Computed values

| Crystal | Symmetry | System | Method | Remark | Result |
|---|---|---|---|---|---|
| NaMgP (sodium magnesium phosphide) | P4/nmm | - | hybrid DFT (HSE06) | - | calculated VBM–CBM gap 2.50 eV |
| BeCd3Te4 | Amm2 | - | DFT (PBEsol) | without LO-TO splitting | highest optical phonon frequency at Γ 406 cm-1 |
| Y-Sc-Cu compound YScCu₂ | Fm-3m | - | DFT (PBEsol) | - | cell volume per atom 18.3 Å3/atom |
| Sr₃As₂ (strontium arsenide) | P-3m1 | - | GLLB-SC | - | harmonic average of the effective mass of holes over crystal directions 0.409 mₑ |
| CdBa₂B₂O₆ | C2/m | +3% [010] uniaxial strain | RS-DDH | - | calculated VBM–CBM gap 6.22 eV |
| La₃SbBiAs | C2/c | at a pressure of 2 GPa | HISS+SOC | - | cell volume per atom 32.5 Å3/atom |
| CaAuAs (calcium gold arsenide) | Amm2 | - | DFT (r2SCAN) | - | density of electronic states g(E) within roughly 0.4 eV on either side of the Fermi level 0.214 states/eV per atom |
| Cu₆Tl₂SeS₃ | Cm | - | DFT-LDA | - | cell volume per atom 17.0 Å3/atom |